Relaxed structures from a DFT study of Mo at the coincidence interface of Ir(111) with O-terminated α-quartz SiO2(0001)

They can include metastable forms and reference structures, such as a clean host or a free molecule. Learned potentials proposed many of the starting structures, and made any amorphous part.

A periodic cell (Ir77MoO48Si20), relaxed in r2SCAN with the first 25 atoms held:
146
Lattice="9.5154 2.3545 0 -6.7967 7.0634 0 0.8996 0.0481 23.8872" pbc="T T T"
Ir -0.681 1.996 0.01
Ir 1.991 2.03 0.013
Ir 4.711 2.02 0.024
Ir 7.373 2.006 0.012
Ir -2.09 4.313 0.049
Ir -0.788 6.667 0.036
Ir 4.712 6.738 0.035
Ir 0.621 4.396 0.058
Si 3.661 5.939 20.969
Si 1.976 1.242 21.064
Si 6.921 3.018 21.11
Si -1.114 5.531 21.125
O 3.867 4.544 21.793
O -5.101 6.904 21.824
O 6.925 4.425 21.892
O 2.847 6.952 21.947
O -1.066 4.178 21.991
O 1.692 2.418 22.22
O -1.355 6.789 22.16
O 6.952 1.861 22.285
Ir 4.201 4.455 23.779
Ir -5.232 6.776 23.821
Ir 6.935 4.45 23.862
Ir -2.529 6.747 23.866
Ir 2.864 6.812 23.873
Ir 3.341 1.252 2.142
Ir 4.689 3.611 2.119
Ir 7.424 3.608 2.12
Ir -4.816 5.972 2.14
Ir 0.627 5.967 2.128
Ir 1.991 8.317 2.12
Ir 0.628 1.233 2.194
Ir -0.733 3.588 2.202
Ir 2.007 3.607 2.186
Ir -2.11 5.928 2.213
Ir 6.043 5.939 2.174
Ir 3.328 5.958 2.154
Ir -0.737 8.303 2.228
Ir -2.102 2.805 4.368
Ir 0.628 2.808 4.402
Ir 3.341 2.804 4.377
Ir 6.057 2.805 4.391
Ir 8.779 2.808 4.37
Ir -3.459 5.169 4.394
Ir -0.738 5.154 4.386
Ir 1.984 5.161 4.395
Ir 4.693 5.15 4.389
Ir -4.824 7.51 4.377
Ir -2.092 7.517 4.413
Ir 0.628 7.513 4.385
Ir 3.338 7.503 4.402
Ir -0.74 2.016 6.626
Ir 1.987 2.004 6.601
Ir 4.7 2.026 6.621
Ir 7.413 2.024 6.628
Ir -2.088 4.364 6.632
Ir 0.626 4.378 6.623
Ir 3.349 4.377 6.62
Ir 6.051 4.381 6.601
Ir -6.18 6.722 6.601
Ir -3.446 6.725 6.627
Ir 1.975 6.719 6.623
Ir 4.714 6.735 6.593
Ir -0.741 6.75 6.59
Ir 0.623 1.245 8.785
Ir -0.756 3.581 8.83
Ir 4.679 3.571 8.836
Ir 7.425 3.579 8.826
Ir -4.826 5.95 8.768
Ir 6.09 5.941 8.839
Ir -2.105 5.951 8.843
Ir 3.329 1.231 8.881
Ir 1.969 3.596 8.883
Ir 0.659 5.921 8.871
Ir 3.332 5.897 8.884
Ir -0.742 8.259 8.871
Ir 1.983 8.252 8.85
Ir 8.77 2.751 10.948
Ir 1.915 0.519 10.973
Ir 3.339 2.824 11.024
Ir 6.085 2.8 10.957
Ir 0.556 2.877 10.989
Ir 4.757 5.106 10.989
Ir -3.504 5.249 10.961
Ir -0.773 5.187 10.962
Ir 3.376 7.493 10.968
Mo 2.014 5.14 11.116
Ir -2.081 7.51 11.057
Ir 0.648 7.497 11.062
Ir -2.073 2.865 11.246
O 0.347 0.261 12.684
O 4.847 7.61 12.709
O -0.592 2.713 12.817
O 5.947 5.233 12.793
O 3.315 2.805 12.985
O 1.901 5.18 12.967
O -2.122 7.586 13.026
O 0.703 7.514 13.053
Si -0.192 1.394 13.739
Si 5.475 6.51 13.751
Si 4.307 1.871 13.854
Si 0.978 6.174 13.899
O 5.604 2.742 14.292
O -0.34 5.328 14.29
O 8.138 3.148 14.633
O -2.879 4.872 14.603
O 1.032 1.823 14.67
O 4.353 5.907 14.716
O 3.575 1.427 15.229
O 1.828 6.487 15.23
Si 6.748 2.877 15.416
Si -1.487 5.107 15.403
Si 2.072 1.268 15.766
Si 3.209 5.912 15.843
O -5.015 6.784 16.124
O -1.249 3.761 16.27
O -0.037 8.599 16.314
O 6.523 4.14 16.415
O 3 4.411 16.386
O -1.453 6.357 16.433
O 1.868 2.138 17.104
O 3.618 6.874 17.058
Si 7.41 5.186 17.286
Si -0.659 7.481 17.305
Si 4.009 8.375 17.465
Si 2.428 3.552 17.636
O 0.598 6.86 18.122
O 2.753 9.154 18.091
O -1.059 2.094 18.249
O 6.402 6.048 18.199
O 1.213 4.34 18.349
O -1.737 8.114 18.332
O -4.34 5.965 18.579
O 3.634 3.262 18.66
Si 9.195 3.303 19.088
Si 1.219 5.76 19.132
Si -3.524 4.783 19.322
Si 4.444 2.09 19.409
O 2.753 5.956 19.614
O 0.986 1.538 19.826
O -2.211 5.463 19.956
O 8.226 2.733 20.231
O 5.644 2.814 20.181
O 3.483 1.35 20.484
O 0.328 5.751 20.462
O 5.121 6.472 20.503

A periodic cell (Ir77MoO48Si20), relaxed in r2SCAN with the first 25 atoms held:
146
Lattice="9.5154 2.3545 0 -6.7967 7.0634 0 0.8996 0.0481 23.8872" pbc="T T T"
Ir -0.681 1.996 0.01
Ir 1.991 2.03 0.013
Ir 4.711 2.02 0.024
Ir 7.373 2.006 0.012
Ir -2.09 4.313 0.049
Ir -0.788 6.667 0.036
Ir 4.712 6.738 0.035
Ir 0.621 4.396 0.058
Si 3.661 5.939 20.969
Si 1.976 1.242 21.064
Si 6.921 3.018 21.11
Si -1.114 5.531 21.125
O 3.867 4.544 21.793
O -5.101 6.904 21.824
O 6.925 4.425 21.892
O 2.847 6.952 21.947
O -1.066 4.178 21.991
O 1.692 2.418 22.22
O -1.355 6.789 22.16
O 6.952 1.861 22.285
Ir 4.201 4.455 23.779
Ir -5.232 6.776 23.821
Ir 6.935 4.45 23.862
Ir -2.529 6.747 23.866
Ir 2.864 6.812 23.873
Ir 3.34 1.255 2.138
Ir 4.691 3.61 2.122
Ir 7.427 3.609 2.121
Ir -4.814 5.97 2.139
Ir 0.635 5.968 2.13
Ir 1.994 8.319 2.118
Ir 0.63 1.232 2.193
Ir -0.732 3.595 2.206
Ir 2.003 3.604 2.19
Ir -2.106 5.932 2.211
Ir 6.044 5.939 2.174
Ir 3.332 5.959 2.152
Ir -0.733 8.306 2.231
Ir -2.101 2.804 4.371
Ir 0.637 2.807 4.395
Ir 3.348 2.802 4.383
Ir 6.061 2.805 4.4
Ir 8.782 2.805 4.375
Ir -3.455 5.171 4.392
Ir -0.738 5.159 4.381
Ir 1.989 5.164 4.389
Ir 4.701 5.153 4.393
Ir -4.818 7.51 4.376
Ir -2.091 7.523 4.415
Ir 0.63 7.521 4.386
Ir 3.346 7.505 4.407
Ir -0.72 2.032 6.597
Ir 1.993 2.024 6.626
Ir 4.707 2.027 6.628
Ir 7.419 2.036 6.634
Ir -2.092 4.366 6.629
Ir 0.628 4.38 6.615
Ir 3.335 4.389 6.593
Ir 6.058 4.378 6.612
Ir -6.175 6.733 6.607
Ir -3.44 6.73 6.631
Ir -0.722 6.725 6.584
Ir 1.98 6.73 6.624
Ir 4.705 6.728 6.621
Ir 0.616 1.251 8.784
Ir -0.753 3.589 8.812
Ir 0.633 5.945 8.837
Ir 6.092 5.947 8.826
Ir -4.817 5.956 8.777
Ir 3.335 1.235 8.882
Ir 1.981 3.585 8.881
Ir 4.716 3.562 8.875
Ir 7.412 3.583 8.883
Ir 3.349 5.902 8.879
Ir -2.091 5.959 8.853
Ir -0.735 8.302 8.903
Ir 1.982 8.267 8.855
Ir 1.945 0.496 10.977
Ir 8.776 2.741 10.972
Ir 3.346 2.808 11.025
Mo 6.105 2.801 10.968
Ir 0.553 2.852 10.982
Ir 2.013 5.141 11.021
Ir 4.785 5.139 10.981
Ir -3.481 5.215 10.972
Ir -0.759 5.201 10.959
Ir 3.382 7.517 10.968
Ir -2.095 7.536 11.061
Ir 0.625 7.509 11.059
Ir -2.073 2.798 11.298
O 0.381 0.264 12.69
O 4.88 7.572 12.713
O -0.579 2.715 12.825
O 5.954 5.177 12.811
O 3.353 2.809 12.982
O 1.978 5.145 12.963
O 0.701 7.48 13.038
O -2.149 7.565 13.037
Si -0.16 1.395 13.744
Si 1.024 6.113 13.843
Si 5.497 6.477 13.764
Si 4.314 1.857 13.866
O 5.658 2.701 14.236
O -0.315 5.297 14.264
O 8.171 3.14 14.634
O -2.848 4.84 14.599
O 1.063 1.832 14.669
O 4.383 5.884 14.736
O 1.836 6.466 15.199
O 3.599 1.457 15.259
Si 6.771 2.871 15.401
Si -1.45 5.096 15.387
Si 2.088 1.275 15.78
Si 3.208 5.904 15.833
O -4.999 6.789 16.124
O -1.22 3.761 16.278
O -0.032 8.611 16.319
O 6.532 4.15 16.376
O 2.999 4.408 16.393
O -1.43 6.358 16.404
O 3.607 6.878 17.044
O 1.866 2.137 17.118
Si 7.416 5.184 17.273
Si -0.652 7.478 17.295
Si 4.013 8.371 17.459
Si 2.429 3.553 17.645
O 0.602 6.858 18.116
O 2.76 9.152 18.09
O -1.068 2.078 18.241
O 6.404 6.04 18.189
O -1.736 8.104 18.325
O 1.214 4.337 18.361
O -4.336 5.955 18.571
O 3.64 3.259 18.661
Si 9.195 3.298 19.087
Si 1.22 5.762 19.133
Si -3.521 4.773 19.316
Si 4.447 2.081 19.405
O 2.753 5.96 19.613
O 0.983 1.538 19.828
O -2.209 5.454 19.953
O 8.227 2.73 20.232
O 5.646 2.804 20.18
O 3.482 1.344 20.479
O 0.327 5.759 20.463
O 5.122 6.466 20.497

A slab (Ir77MoO48Si20), relaxed in r2SCAN with the first 25 atoms held:
146
Lattice="9.5154 2.3545 0 -6.7967 7.0634 0 0 0 35.48" pbc="T T F"
Si 3.661 5.939 15.06
Si 1.976 1.242 15.155
Si 6.921 3.018 15.202
Si -1.114 5.531 15.216
O 3.867 4.544 15.885
O -5.101 6.904 15.916
O 6.925 4.425 15.984
O 2.847 6.952 16.038
O -1.066 4.178 16.082
O 1.692 2.418 16.311
O -1.355 6.789 16.251
O 6.952 1.861 16.377
Ir 4.201 4.455 17.87
Ir -5.232 6.776 17.913
Ir 0.219 2.044 17.989
Ir 2.89 2.078 17.992
Ir 5.61 2.068 18.002
Ir 8.272 2.054 17.991
Ir -3.903 4.432 18.013
Ir -1.19 4.361 18.028
Ir 1.52 4.444 18.036
Ir 6.935 4.45 17.953
Ir -2.529 6.747 17.958
Ir 0.112 6.715 18.015
Ir 2.864 6.812 17.964
O -1.039 1.633 6.499
O 3.733 2.916 6.498
O -4.227 4.876 6.527
O 0.673 6.348 6.51
O -1.4 2.83 7.514
O -4.849 6.022 7.462
O 0.121 7.465 7.529
O 3.148 3.935 7.601
Si -0.586 1.527 8.05
Si 4.144 2.728 8.053
Si -3.878 4.888 8.108
Si 0.96 6.19 8.095
O 0.942 1.611 8.489
O 5.609 3.061 8.579
O -2.444 5.33 8.648
O 2.395 6.429 8.74
O 3.527 1.546 8.959
O 0.175 5.123 9.01
O 8.187 2.908 9.091
O 4.988 6.164 9.123
Si 2.061 1.344 9.615
Si 6.707 2.782 9.725
Si -1.276 5.023 9.713
Si 3.526 6.048 9.819
O -4.829 6.919 10.247
O -1.456 3.535 10.309
O -0.255 8.361 10.318
O 3.3 4.57 10.437
O 1.867 2.397 10.825
O 6.534 3.853 10.932
O -1.366 6.076 10.936
O 3.447 7.111 11.031
Si -2.21 2.789 11.53
Si -5.529 6.189 11.521
Si -0.684 7.408 11.544
Si 2.51 3.682 11.553
O -6.774 7.068 12.049
O 1.282 4.504 12.215
O -3.248 3.762 12.279
O 0.668 7.043 12.356
O -1.778 8.108 12.488
O -1.098 2.332 12.598
O 3.567 3.223 12.68
O -4.462 6.013 12.727
Si -0.342 1.059 13.213
Si 1.255 5.795 13.2
Si -3.583 4.848 13.436
Si 4.417 2.134 13.511
O 2.785 5.937 13.696
O 1.009 1.57 13.917
O -2.246 5.497 14.062
O 8.233 2.719 14.317
O 5.637 2.868 14.254
O 0.323 5.648 14.5
O 3.488 1.398 14.611
O 5.119 6.504 14.637
Ir -1.188 1.298 20.095
Ir 4.238 1.305 20.115
Ir 5.588 3.658 20.105
Ir -3.913 6.014 20.117
Ir 1.524 6.016 20.109
Ir 4.231 6.009 20.134
Ir 2.892 8.372 20.093
Ir 1.533 1.28 20.178
Ir -2.568 3.63 20.154
Ir 0.165 3.637 20.184
Ir 2.901 3.657 20.167
Ir -1.208 5.982 20.189
Ir 0.158 8.353 20.215
Ir 0.17 0.504 22.34
Ir 4.233 2.855 22.342
Ir -1.205 2.848 22.355
Ir 6.959 2.847 22.384
Ir 1.528 2.851 22.388
Ir -2.558 5.216 22.376
Ir 0.163 5.194 22.352
Ir 2.89 5.214 22.369
Ir 5.597 5.199 22.376
Ir -3.917 7.552 22.364
Ir -1.189 7.565 22.394
Ir 1.524 7.56 22.359
Ir 4.238 7.555 22.384
Ir 0.164 2.071 24.603
Ir 2.882 2.066 24.61
Ir 5.612 2.063 24.611
Ir 8.31 2.068 24.603
Ir -3.917 4.421 24.607
Ir -1.197 4.42 24.607
Ir 1.526 4.422 24.603
Ir 4.24 4.42 24.607
Ir 6.96 4.419 24.598
Ir -5.276 6.777 24.601
Ir -2.556 6.778 24.603
Ir 0.164 6.789 24.602
Ir 2.88 6.779 24.597
Ir -1.204 1.264 26.802
Ir 1.497 1.282 26.81
Ir 4.267 1.288 26.801
Ir -2.565 3.618 26.8
Ir 2.896 3.619 26.812
Ir 5.615 3.619 26.806
Ir 0.174 3.662 26.802
Ir -3.894 5.997 26.808
Ir -1.183 6.019 26.806
Ir 1.507 6.017 26.795
Ir 4.222 6.01 26.816
Ir 2.854 8.348 26.801
Mo 0.164 8.348 26.89
Ir 0.159 0.501 28.986
Ir 4.248 2.849 28.985
Ir 6.96 2.836 28.998
Ir -1.193 2.869 28.962
Ir 1.523 2.859 28.972
Ir -2.561 5.2 28.969
Ir 0.168 5.211 28.984
Ir 2.89 5.198 28.967
Ir 5.599 5.225 28.97
Ir -3.928 7.558 28.964
Ir -1.176 7.574 28.997
Ir 1.508 7.575 28.996
Ir 4.256 7.565 28.973

A slab (Ir77MoO48Si20), relaxed in r2SCAN with the first 25 atoms held:
146
Lattice="9.5154 2.3545 0 -6.7967 7.0634 0 0 0 35.48" pbc="T T F"
Si 3.661 5.939 15.06
Si 1.976 1.242 15.155
Si 6.921 3.018 15.202
Si -1.114 5.531 15.216
O 3.867 4.544 15.885
O -5.101 6.904 15.916
O 6.925 4.425 15.984
O 2.847 6.952 16.038
O -1.066 4.178 16.082
O 1.692 2.418 16.311
O -1.355 6.789 16.251
O 6.952 1.861 16.377
Ir 4.201 4.455 17.87
Ir -5.232 6.776 17.913
Ir 0.219 2.044 17.989
Ir 2.89 2.078 17.992
Ir 5.61 2.068 18.002
Ir 8.272 2.054 17.991
Ir -3.903 4.432 18.013
Ir -1.19 4.361 18.028
Ir 1.52 4.444 18.036
Ir 6.935 4.45 17.953
Ir -2.529 6.747 17.958
Ir 0.112 6.715 18.015
Ir 2.864 6.812 17.964
O -1.038 1.632 6.498
O 3.729 2.919 6.5
O -4.227 4.869 6.526
O 0.678 6.341 6.509
O -1.401 2.829 7.512
O -4.849 6.017 7.46
O 0.124 7.46 7.524
O 3.145 3.935 7.604
Si -0.588 1.525 8.05
Si 4.142 2.727 8.053
Si -3.877 4.884 8.108
Si 0.962 6.186 8.094
O 0.941 1.609 8.49
O 5.607 3.06 8.579
O -2.444 5.328 8.646
O 2.395 6.428 8.742
O 3.526 1.544 8.958
O 0.176 5.121 9.009
O 8.185 2.906 9.089
O 4.989 6.162 9.125
Si 2.06 1.342 9.615
Si 6.706 2.78 9.725
Si -1.276 5.021 9.712
Si 3.526 6.046 9.821
O -4.83 6.917 10.246
O -1.457 3.533 10.308
O -0.257 8.36 10.317
O 3.3 4.568 10.437
O 1.867 2.395 10.825
O 6.533 3.851 10.932
O -1.366 6.074 10.935
O 3.448 7.109 11.032
Si -2.21 2.787 11.53
Si -5.529 6.187 11.521
Si -0.684 7.406 11.543
Si 2.51 3.68 11.553
O -6.774 7.066 12.049
O 1.282 4.502 12.216
O -3.248 3.76 12.279
O 0.669 7.041 12.354
O -1.777 8.106 12.488
O -1.097 2.33 12.596
O 3.567 3.22 12.681
O -4.461 6.012 12.726
Si -0.341 1.058 13.213
Si 1.255 5.794 13.2
Si -3.583 4.847 13.436
Si 4.417 2.133 13.512
O 2.784 5.936 13.696
O 1.009 1.569 13.916
O -2.245 5.496 14.062
O 8.233 2.719 14.317
O 5.637 2.868 14.254
O 0.323 5.648 14.499
O 3.489 1.397 14.611
O 5.119 6.504 14.637
Ir -1.187 1.299 20.098
Ir 4.237 1.305 20.115
Ir 5.588 3.659 20.105
Ir -3.913 6.015 20.115
Ir 1.523 6.02 20.114
Ir 4.228 6.005 20.137
Ir 2.897 8.37 20.097
Ir 1.532 1.281 20.174
Ir -2.566 3.629 20.155
Ir 0.165 3.637 20.183
Ir 2.901 3.653 20.162
Ir -1.208 5.98 20.188
Ir 0.157 8.356 20.214
Ir 0.164 0.501 22.357
Ir -1.202 2.849 22.359
Ir 1.527 2.848 22.384
Ir 4.241 2.851 22.354
Ir 6.958 2.852 22.385
Ir -2.558 5.213 22.376
Ir 0.158 5.201 22.369
Ir 2.891 5.21 22.361
Ir 5.599 5.199 22.377
Ir -3.918 7.554 22.358
Ir -1.193 7.563 22.392
Ir 1.526 7.557 22.352
Ir 4.241 7.556 22.378
Ir 0.163 2.07 24.607
Ir 2.882 2.072 24.607
Ir 5.604 2.07 24.611
Ir -3.929 4.428 24.581
Ir -1.199 4.415 24.61
Ir 1.537 4.428 24.575
Ir 4.249 4.421 24.604
Ir 6.963 4.422 24.606
Ir -5.279 6.781 24.596
Ir -2.56 6.771 24.605
Ir 0.163 6.77 24.602
Ir 2.883 6.776 24.591
Ir 1.523 9.12 24.576
Ir -1.195 1.301 26.849
Ir 1.523 1.286 26.818
Ir 4.243 1.283 26.804
Ir 0.15 3.631 26.848
Ir 2.88 3.645 26.807
Ir 5.602 3.64 26.815
Ir -3.922 5.986 26.806
Ir -1.193 5.992 26.814
Ir 1.526 5.996 26.786
Ir 4.24 5.993 26.812
Ir 0.173 8.348 26.815
Ir 2.881 8.352 26.791
Ir -2.544 3.634 26.852
Ir 0.172 0.498 28.983
Ir 1.526 2.837 28.992
Mo -1.193 2.851 28.969
Ir 4.268 2.85 28.983
Ir 6.939 2.868 28.991
Ir -2.534 5.231 28.987
Ir 0.167 5.215 28.982
Ir 2.85 5.211 28.978
Ir 5.601 5.205 28.987
Ir -1.208 7.542 28.987
Ir 4.253 7.535 28.982
Ir -3.922 7.586 28.986
Ir 1.545 7.59 28.977
